Computed values

crystal	case	method	H–O separation for the bond created by the reaction [angstrom]	Mayer bond index of the H-O bond that the reaction creates
reactant complex of the gas-phase protolysis Cu(hfac)(vtms) + N2H4 → Cu(NH2NH)(vtms) + Hhfac	singlet; Hhfac: hexafluoroacetylacetone (enol), hfac: hexafluoroacetylacetonate, vtms: vinyltrimethylsilane, SiC5H12	ωB97X-D3(BJ)	2.15	0.03
product complex of the gas-phase protolysis Cu(hfac)(cod) + HCl → Cu(cod)Cl + Hhfac	singlet; Hhfac: hexafluoroacetylacetone (enol), cod: 1,5-cyclooctadiene, hfac: hexafluoroacetylacetonate	ωB97X-D3(BJ)	1.01	0.79